Relaxed structures from a DFT study of interstitial O near the interface of SiO2 on Si(110)

They can include metastable forms and reference structures, such as a clean host or a free molecule. Learned potentials proposed many of the starting structures, and made any amorphous part.

A periodic cell (H6O74Si152, charge -2), relaxed in HSE06:
232
Lattice="10.8886 0 0 0 11.5491 0 -0.1241 0.8352 31.0585" pbc="T T T"
Si 1.518 4.087 0.537
Si 1.516 0.317 0.638
Si 7.961 6.086 0.636
Si 7.932 2.159 0.651
Si 2.861 6.042 0.686
Si 1.439 7.9 0.668
Si 2.73 9.866 0.727
Si 6.622 0.215 0.85
Si 2.915 2.204 0.789
Si 8.059 9.929 0.803
Si 6.68 4.135 0.861
Si 6.681 8.032 0.863
Si 0.029 4.116 2.439
Si 0.014 0.296 2.505
Si 9.505 2.199 2.452
Si 9.518 6.04 2.45
Si -0.007 7.959 2.542
Si 9.538 9.908 2.616
Si 4.067 6.039 2.705
Si 3.996 9.883 2.71
Si 5.346 0.25 2.78
Si 4.06 2.212 2.805
Si 5.407 4.124 2.793
Si 5.381 7.991 2.783
Si 1.293 0.281 4.514
Si 8.186 2.196 4.461
Si 1.284 4.128 4.478
Si 8.191 6.043 4.459
Si 1.294 7.964 4.52
Si 6.819 0.27 4.585
Si 2.634 2.208 4.624
Si 6.838 4.123 4.606
Si 2.652 6.044 4.561
Si 6.828 7.969 4.603
Si 2.635 9.896 4.589
Si 8.182 9.899 4.555
Si 9.499 2.197 6.424
Si 10.848 4.128 6.428
Si 9.495 6.052 6.428
Si 5.423 0.277 6.481
Si 10.854 0.275 6.459
Si 4.054 2.204 6.495
Si 5.43 4.123 6.49
Si 4.055 6.043 6.461
Si 5.424 7.97 6.494
Si 10.855 7.969 6.455
Si 4.054 9.898 6.474
Si 9.504 9.897 6.488
Si 1.341 0.273 8.38
Si 6.77 0.276 8.402
Si 2.698 2.202 8.408
Si 8.134 2.2 8.354
Si 1.334 4.126 8.356
Si 6.773 4.123 8.409
Si 2.704 6.048 8.385
Si 8.128 6.051 8.358
Si 1.343 7.971 8.363
Si 6.766 7.973 8.423
Si 2.705 9.897 8.404
Si 8.129 9.898 8.398
Si 4.049 2.2 10.329
Si 9.5 2.198 10.274
Si -0.032 4.13 10.279
Si 5.413 4.125 10.325
Si 4.055 6.05 10.314
Si 9.496 6.055 10.276
Si -0.018 7.972 10.279
Si 4.054 9.898 10.34
Si 9.504 9.892 10.306
Si -0.028 11.819 10.302
Si 5.412 11.825 10.321
Si 5.417 7.976 10.353
Si 2.667 2.198 12.23
Si 8.137 2.197 12.197
Si 1.323 4.136 12.21
Si 6.782 4.129 12.233
Si 2.692 6.059 12.225
Si 8.145 6.054 12.21
Si 1.327 7.979 12.206
Si 8.154 9.898 12.235
Si 1.321 11.812 12.238
Si 6.784 11.811 12.228
Si 6.783 7.984 12.279
Si 2.694 9.898 12.264
Si 4.067 2.183 14.112
Si 9.52 2.195 14.095
Si -0.031 4.131 14.136
Si 5.399 4.119 14.138
Si 4.069 6.075 14.139
Si 9.499 6.074 14.128
Si -0.009 7.982 14.134
Si 5.411 11.819 14.139
Si 5.411 7.998 14.211
Si 4.024 9.903 14.223
Si 9.493 9.881 14.169
Si -0.031 11.812 14.169
Si 8.204 2.203 16.021
Si 1.469 4.113 15.96
Si 6.788 4.11 16.025
Si 2.675 6.103 16.017
Si 8.086 6.063 16.009
Si 6.793 11.84 16.037
Si 2.77 2.162 16.051
Si 1.207 7.969 16.134
Si 8.098 9.894 16.074
Si 1.326 11.843 16.107
Si 6.701 7.989 16.191
Si 2.633 9.866 16.159
Si 9.555 6.034 17.81
Si 9.659 2.341 17.91
Si 0.166 4.238 17.853
Si 4.14 2.181 17.982
Si 5.442 4.134 17.969
Si 3.982 5.995 17.969
Si 9.485 9.874 17.953
Si -0.06 11.795 18.041
Si 5.455 11.779 17.973
Si -0.044 7.958 18.107
Si 5.253 7.939 18.155
Si 3.956 9.974 18.152
O 8.594 2.786 19.091
O 8.625 5.539 19.104
H 3.225 2.192 19.16
O 6.385 4.172 19.323
O 0.96 4.397 19.3
O 3.083 5.931 19.334
O 8.556 10.068 19.317
O 6.447 11.678 19.283
O 0.838 11.581 19.401
O 3.124 10.325 19.534
O 6.059 7.664 19.58
Si 7.967 4.172 19.659
Si 1.873 5.365 20.242
Si 7.455 10.821 20.21
Si 1.749 10.635 20.366
O 1.105 9.233 20.746
O 1.065 6.557 20.91
H 9.892 7.952 20.94
Si 6.124 8.177 21.108
O 6.67 9.695 21.059
O 8.248 4.114 21.225
O 8.093 11.866 21.268
O 2.498 4.444 21.412
Si 0.386 7.946 21.45
O 1.935 11.473 21.726
O 4.663 8.215 21.808
O 7.029 7.21 22.054
O 4.938 3.932 22.331
O 3.083 2.069 22.401
Si 3.34 3.653 22.501
Si 8.696 4.563 22.687
Si 7.698 0.79 22.762
O 6.605 1.971 22.755
O 9.172 6.103 22.768
Si 2.069 0.94 22.969
O 0.473 7.975 23.026
O 9.923 3.667 23.204
Si 8.155 7.273 23.242
Si 6.07 3.366 23.347
O 0.69 1.677 23.42
Si 4.484 8.352 23.415
O 8.447 8.864 23.417
O 7.01 11.127 23.541
O 9.014 1.232 23.56
O 7.345 4.335 23.569
H 0.591 8.788 23.673
O 3.34 9.364 23.808
Si 10.189 2.256 23.945
O 2.944 4.058 24.033
O 4.126 6.876 24.008
O 5.894 8.853 24.054
Si 7.27 9.688 24.182
O 2.66 11.769 24.279
O 0.833 9.819 24.631
O 5.337 3.218 24.796
O 7.869 6.845 24.807
Si 2.321 10.227 24.77
Si 3.908 3.79 25.309
Si 3.623 6.682 25.53
O 10.095 2.528 25.556
O 2.026 6.881 25.671
O 7.635 9.941 25.738
O 10.281 7.114 25.982
O 9.019 4.865 26.131
O 4.061 5.214 26.067
Si 8.805 6.468 26.066
O 3.261 2.697 26.297
O 2.915 10.061 26.314
H 6.626 12.235 26.262
O 4.364 7.815 26.4
Si 9.462 3.437 26.727
Si 0.821 7.057 26.711
Si 6.788 10.871 26.763
O 5.374 10.191 27.031
Si 4.075 9.263 27.062
O 8.154 2.787 27.448
O 8.088 7.02 27.413
O 1.394 1.316 27.608
Si 2.663 2.299 27.721
O 0.894 5.815 27.744
O 1.044 8.324 27.679
O 10.501 3.609 27.964
O 7.524 10.91 28.207
O 9.898 12.039 28.391
O 2.188 3.644 28.495
O 9.713 9.436 28.522
O 3.761 1.516 28.624
Si 0.808 4.481 28.599
O 3.853 8.879 28.638
Si 7.48 3.351 28.802
O 7.404 4.946 28.762
Si 7.411 6.545 28.783
Si 0.391 9.187 28.843
Si 0.574 12.124 28.773
O 5.957 2.848 28.904
O 5.898 7.108 28.898
Si 8.955 10.815 28.884
O 1.139 10.62 28.96
Si 4.749 7.981 29.632
Si 4.811 2.069 29.709
O 8.322 2.91 30.13
O 8.286 6.995 30.091
O 0.702 1.329 30.206
O 0.56 4.826 30.169
O 0.502 8.508 30.31
O 3.76 6.987 30.452
O 8.828 10.883 30.492
O 5.513 0.899 30.577
H 3.552 10.706 30.649
O 4.006 3.037 30.727
O 5.505 8.976 30.659
H 5.587 5.02 30.798

A periodic cell (H6O74Si152, charge +1, net moment 1 μB), relaxed in HSE06:
232
Lattice="10.8886 0 0 0 11.5491 0 -0.1241 0.8352 31.0585" pbc="T T T"
Si 1.541 4.088 0.546
Si 1.513 0.328 0.643
Si 7.955 2.176 0.624
Si 7.996 6.097 0.554
Si 2.893 6.042 0.674
Si 1.454 7.9 0.706
Si 2.736 9.871 0.722
Si 6.655 0.224 0.84
Si 2.946 2.196 0.774
Si 6.698 4.157 0.827
Si 6.696 8.037 0.844
Si 8.086 9.923 0.814
Si 9.513 2.213 2.444
Si 0.046 4.12 2.442
Si 9.521 6.049 2.422
Si 0.027 0.301 2.516
Si 0.009 7.952 2.578
Si 9.553 9.914 2.633
Si 4.079 6.046 2.705
Si 4.006 9.891 2.703
Si 5.368 0.248 2.771
Si 4.08 2.221 2.797
Si 5.436 4.127 2.774
Si 5.401 7.986 2.775
Si 8.201 6.044 4.441
Si 1.303 0.292 4.517
Si 8.192 2.197 4.452
Si 1.289 4.136 4.481
Si 6.822 0.279 4.589
Si 2.652 2.209 4.618
Si 6.842 4.136 4.607
Si 2.666 6.039 4.565
Si 1.302 7.97 4.554
Si 6.83 7.977 4.605
Si 2.649 9.893 4.592
Si 8.19 9.897 4.563
Si 9.494 2.205 6.425
Si 10.851 4.125 6.431
Si 9.493 6.059 6.425
Si 5.424 0.277 6.487
Si 10.858 0.274 6.461
Si 4.054 2.213 6.501
Si 5.433 4.124 6.493
Si 4.052 6.051 6.474
Si 5.425 7.969 6.496
Si 10.857 7.967 6.491
Si 4.051 9.905 6.486
Si 9.504 9.905 6.501
Si 1.33 0.282 8.388
Si 6.761 0.28 8.413
Si 2.692 2.203 8.41
Si 8.128 2.198 8.358
Si 1.322 4.132 8.367
Si 6.766 4.132 8.416
Si 2.694 6.046 8.397
Si 8.127 6.052 8.357
Si 1.332 7.979 8.415
Si 6.758 7.979 8.426
Si 2.696 9.898 8.417
Si 8.125 9.896 8.409
Si 4.036 2.205 10.334
Si 9.481 2.203 10.286
Si 5.401 4.126 10.332
Si 10.841 4.129 10.288
Si 4.038 6.057 10.329
Si 9.481 6.061 10.286
Si -0.036 7.975 10.342
Si 9.486 9.9 10.325
Si 5.398 11.823 10.332
Si 10.844 11.821 10.307
Si 5.402 7.975 10.352
Si 4.036 9.902 10.356
Si 2.647 2.198 12.231
Si 8.114 2.198 12.21
Si 1.302 4.138 12.22
Si 6.758 4.133 12.245
Si 2.67 6.054 12.243
Si 8.12 6.059 12.21
Si 8.128 9.896 12.247
Si 1.299 11.818 12.241
Si 6.759 11.817 12.244
Si 1.308 7.981 12.291
Si 6.755 7.987 12.279
Si 2.671 9.902 12.286
Si 4.024 2.184 14.123
Si 9.494 2.2 14.11
Si -0.054 4.129 14.143
Si 5.363 4.111 14.143
Si 9.467 6.06 14.134
Si 4.038 6.075 14.154
Si 5.377 7.995 14.202
Si 10.827 7.98 14.231
Si 3.998 9.904 14.241
Si 9.462 9.897 14.186
Si -0.056 11.815 14.168
Si 5.379 11.825 14.151
Si 8.188 2.208 16.04
Si 1.414 4.116 15.986
Si 6.725 4.079 16.043
Si 7.998 6.04 15.964
Si 8.018 9.908 16.049
Si 6.751 11.876 16.049
Si 2.716 2.165 16.058
Si 2.68 6.07 16.067
Si 1.286 11.842 16.103
Si 1.269 7.977 16.219
Si 6.651 7.987 16.181
Si 2.655 9.912 16.22
Si 9.38 5.846 17.813
Si 0.137 4.189 17.902
Si 10.411 7.947 17.901
Si 4.055 2.179 17.988
Si 9.599 2.321 17.967
Si 5.379 4.102 17.985
Si 3.992 6.003 18.009
Si 9.31 10.027 17.992
Si -0.073 11.812 18.042
Si 5.457 11.847 18.005
Si 5.282 7.944 18.177
Si 4.024 10 18.188
O 8.507 5.439 19.137
H 3.152 2.181 19.175
O 8.554 2.725 19.163
O 6.292 4.059 19.344
O 0.923 4.4 19.342
O 3.033 5.949 19.34
O 6.466 11.857 19.296
O 8.478 10.156 19.392
O 0.835 11.519 19.375
O 6.19 7.69 19.52
H 10.608 7.768 19.506
O 3.175 10.357 19.562
Si 7.854 4.074 19.746
Si 1.906 5.288 20.28
Si 1.789 10.65 20.35
Si 7.357 10.932 20.285
O 1.208 9.174 20.68
O 1.109 6.506 20.992
Si 0.337 7.892 21.015
O 6.449 9.807 20.977
Si 6.284 8.194 21.068
O 8.053 4.051 21.302
O 2.524 4.393 21.441
O 8.021 11.876 21.396
O 1.857 11.432 21.734
O 7.46 7.438 21.836
O 4.853 7.957 21.805
O 10.132 8.129 22.097
O 3.046 2.03 22.429
O 4.932 3.891 22.395
Si 3.348 3.609 22.57
Si 8.625 4.535 22.733
O 9.286 5.966 22.653
Si 7.636 0.753 22.919
O 6.667 2.026 22.888
Si 2.027 0.911 22.978
Si 8.718 7.532 22.951
O 9.776 3.487 23.162
Si 4.567 8.2 23.381
O 8.449 9.155 23.377
O 0.648 1.588 23.465
Si 6.072 3.401 23.452
O 3.312 9.19 23.619
O 6.796 11.155 23.648
O 8.999 1.04 23.727
O 7.292 4.431 23.669
H 0.326 9.582 23.908
Si 10.127 2.161 23.995
O 4.173 6.771 24.046
O 2.924 4.021 24.084
O 5.886 8.792 24.079
Si 7.217 9.699 24.223
O 2.64 11.627 24.213
O 8.365 7.085 24.585
O 0.885 9.661 24.681
Si 2.441 10.079 24.665
O 5.311 3.205 24.875
Si 3.88 3.761 25.38
O 10.124 2.532 25.578
Si 3.718 6.654 25.594
O 2.14 6.968 25.735
O 7.59 9.933 25.783
O 9.067 4.911 26.018
Si 8.944 6.537 25.965
O 10.45 7.091 26.128
O 4.05 5.173 26.15
O 2.938 9.884 26.193
O 3.202 2.662 26.332
H 6.727 0.739 26.363
O 4.529 7.789 26.402
Si 9.489 3.513 26.692
Si 0.978 7.057 26.842
Si 6.79 10.896 26.807
Si 4.146 9.23 27.037
O 5.312 10.313 26.995
O 8.081 7.016 27.276
O 8.19 2.855 27.422
O 1.383 1.263 27.649
Si 2.655 2.241 27.772
O 1.168 5.818 27.847
O 1.144 8.344 27.791
O 10.532 3.729 27.918
O 7.497 10.824 28.267
O 9.872 12.007 28.399
O 9.733 9.402 28.53
O 3.791 1.469 28.635
O 2.19 3.552 28.6
Si 0.866 4.476 28.64
O 3.887 8.879 28.606
O 7.399 4.98 28.731
Si 7.445 6.578 28.685
Si 7.495 3.388 28.773
Si 0.536 12.111 28.819
O 5.983 2.843 28.886
O 5.938 7.152 28.861
Si 0.398 9.178 28.918
Si 8.95 10.768 28.901
O 1.119 10.622 29.061
Si 4.781 7.991 29.613
Si 4.849 2.051 29.697
O 8.317 7.026 30.012
O 8.341 2.952 30.108
O 0.649 1.344 30.24
O 0.555 4.811 30.203
O 3.789 7.003 30.443
O 0.467 8.495 30.386
O 8.866 10.849 30.515
O 5.561 0.886 30.566
H 3.565 10.716 30.65
O 4.049 3.011 30.732
O 5.514 8.993 30.653
H 5.587 5.01 30.78

A periodic cell (H6O73Si152), relaxed in r2SCAN:
231
Lattice="10.8886 0 0 0 11.5491 0 -0.1241 0.8352 31.0585" pbc="T T T"
Si 1.523 4.094 0.538
Si 1.507 0.313 0.619
Si 7.929 2.152 0.636
Si 7.962 6.075 0.645
Si 2.867 6.041 0.69
Si 1.442 7.895 0.668
Si 2.729 9.865 0.708
Si 6.631 0.202 0.843
Si 2.909 2.199 0.775
Si 8.075 9.921 0.814
Si 6.675 4.127 0.854
Si 6.693 8.03 0.867
Si 9.506 2.193 2.441
Si 0.032 4.11 2.439
Si 0.017 0.292 2.498
Si 9.523 6.034 2.454
Si -0.003 7.953 2.545
Si 9.545 9.903 2.627
Si 4.073 6.035 2.706
Si 3.996 9.879 2.698
Si 5.348 0.244 2.771
Si 4.053 2.202 2.797
Si 5.403 4.113 2.788
Si 5.385 7.989 2.783
Si 1.295 0.275 4.513
Si 8.187 2.189 4.457
Si 1.289 4.12 4.48
Si 8.19 6.036 4.461
Si 1.3 7.958 4.524
Si 6.819 0.265 4.583
Si 2.637 2.2 4.625
Si 6.838 4.114 4.603
Si 2.655 6.037 4.563
Si 6.83 7.964 4.606
Si 2.638 9.891 4.584
Si 8.182 9.894 4.561
Si 9.5 2.189 6.426
Si 10.849 4.12 6.432
Si 9.496 6.043 6.431
Si 5.425 0.271 6.485
Si 10.855 0.268 6.461
Si 4.057 2.197 6.501
Si 5.434 4.115 6.494
Si 4.059 6.035 6.465
Si 5.426 7.963 6.498
Si 10.854 7.962 6.46
Si 4.057 9.892 6.475
Si 9.506 9.891 6.494
Si 1.343 0.266 8.385
Si 6.772 0.269 8.411
Si 2.698 2.195 8.414
Si 8.137 2.191 8.361
Si 1.335 4.117 8.363
Si 6.777 4.115 8.417
Si 2.704 6.038 8.389
Si 8.131 6.043 8.365
Si 1.346 7.964 8.369
Si 6.769 7.966 8.429
Si 2.706 9.891 8.407
Si 8.131 9.891 8.406
Si 4.049 2.192 10.339
Si 9.503 2.189 10.286
Si -0.027 4.119 10.291
Si 5.414 4.114 10.336
Si 4.057 6.039 10.32
Si 9.501 6.045 10.283
Si -0.019 7.966 10.286
Si 4.056 9.892 10.346
Si 9.508 9.889 10.314
Si -0.021 11.815 10.314
Si 5.411 11.819 10.332
Si 5.415 7.968 10.359
Si 8.14 2.187 12.212
Si 1.328 4.121 12.227
Si 6.781 4.115 12.249
Si 2.698 6.042 12.238
Si 8.136 6.043 12.209
Si 1.341 7.97 12.207
Si 8.147 9.894 12.236
Si 6.781 11.808 12.243
Si 2.685 2.191 12.256
Si 6.78 7.976 12.286
Si 2.7 9.895 12.278
Si 1.329 11.81 12.256
Si 9.507 2.184 14.125
Si 9.491 6.049 14.123
Si 4.082 6.058 14.149
Si -0.043 7.971 14.098
Si 4.078 2.176 14.154
Si -0.034 4.114 14.152
Si 5.421 4.109 14.176
Si 5.417 7.985 14.225
Si 4.038 9.898 14.237
Si 9.488 9.89 14.167
Si -0.028 11.811 14.19
Si 5.428 11.81 14.173
Si 1.451 4.101 15.989
Si 2.697 6.069 16.033
Si 8.097 6.061 16.021
Si 1.266 7.966 16.026
Si 2.767 2.16 16.09
Si 8.202 2.189 16.067
Si 6.789 4.102 16.097
Si 8.094 9.882 16.077
Si 1.32 11.842 16.138
Si 6.778 11.829 16.104
Si 6.703 7.979 16.214
Si 2.653 9.881 16.179
Si 0.186 4.183 17.912
Si 9.526 5.926 17.855
Si 10.7 7.968 17.92
Si 4.109 2.177 18.038
Si 9.631 2.327 17.971
Si 5.431 4.12 18.045
Si 3.987 5.995 17.998
Si 9.432 9.97 17.991
Si 5.417 11.77 18.042
Si -0.043 11.821 18.09
Si 5.275 7.927 18.179
Si 3.941 9.937 18.199
H 1.013 7.942 18.827
O 8.576 5.518 19.143
H 3.194 2.188 19.221
O 8.564 2.764 19.158
O 3.039 5.991 19.343
O 8.508 10.092 19.349
O 6.35 4.149 19.426
O 0.98 4.359 19.361
O 6.387 11.69 19.373
O 0.823 11.562 19.469
O 6.095 7.653 19.602
O 3.046 10.183 19.579
Si 7.938 4.147 19.736
Si 1.879 5.366 20.276
Si 7.417 10.835 20.275
Si 1.714 10.598 20.429
Si 0.028 7.893 20.676
O 1.015 6.58 20.897
O 0.976 9.237 20.902
Si 6.12 8.161 21.133
O 6.665 9.684 21.126
O 8.288 4.134 21.287
O 8.093 11.875 21.31
O 2.527 4.521 21.479
O 4.637 8.195 21.799
O 1.953 11.437 21.783
O 6.998 7.184 22.101
O 3.11 2.096 22.373
O 4.975 3.971 22.379
Si 3.378 3.686 22.538
Si 8.746 4.594 22.746
Si 7.719 0.821 22.806
O 6.635 2.009 22.808
O 9.213 6.154 22.825
Si 2.11 0.976 22.967
O 9.988 3.703 23.241
Si 8.117 7.265 23.288
Si 6.106 3.408 23.408
Si 4.46 8.323 23.406
O 0.733 1.677 23.455
O 8.434 8.861 23.451
O 9.064 1.251 23.565
O 7.393 4.367 23.627
O 7.033 11.155 23.588
O 3.228 9.284 23.768
H 0.398 9.648 23.94
Si 10.229 2.281 23.98
O 4.133 6.852 24.016
O 5.837 8.91 24.043
O 2.955 4.04 24.07
Si 7.243 9.7 24.212
O 2.714 11.769 24.268
O 5.362 3.26 24.849
O 7.823 6.845 24.844
O 0.824 9.925 24.753
Si 2.41 10.253 24.777
Si 3.913 3.789 25.363
Si 3.614 6.685 25.547
O 10.129 2.528 25.584
O 2.012 6.93 25.628
O 7.609 9.909 25.771
O 10.281 7.133 25.92
O 9.051 4.868 26.128
O 4.022 5.223 26.114
Si 8.805 6.467 26.083
O 3.272 2.671 26.319
O 2.876 10.037 26.313
H 6.698 12.245 26.294
O 4.364 7.841 26.38
Si 0.808 7.039 26.698
Si 9.462 3.433 26.752
Si 6.785 10.875 26.798
O 5.321 10.261 26.982
Si 4.075 9.27 27.083
O 8.132 2.782 27.421
O 8.125 7.03 27.434
O 1.369 1.302 27.582
Si 2.648 2.272 27.741
O 0.887 5.762 27.671
O 1.032 8.301 27.67
O 10.477 3.589 28.006
O 7.487 10.854 28.254
O 9.867 12.015 28.361
O 2.178 3.624 28.507
O 9.698 9.409 28.507
O 3.731 1.469 28.643
Si 0.8 4.469 28.607
O 3.853 8.889 28.644
O 7.374 4.94 28.72
Si 7.449 3.341 28.781
Si 7.411 6.539 28.789
Si 0.377 9.168 28.845
Si 0.545 12.113 28.757
O 5.926 2.824 28.86
O 5.902 7.129 28.873
O 1.123 10.606 28.925
Si 8.943 10.788 28.898
Si 4.757 7.983 29.643
Si 4.803 2.043 29.706
O 8.301 2.9 30.102
O 8.291 6.974 30.094
O 0.676 1.324 30.184
O 0.562 4.869 30.159
O 0.498 8.489 30.306
O 3.762 6.982 30.443
O 8.866 10.868 30.507
O 5.526 0.878 30.562
H 3.548 10.702 30.626
O 4.011 3.028 30.718
O 5.514 8.985 30.657
H 5.59 5.023 30.783
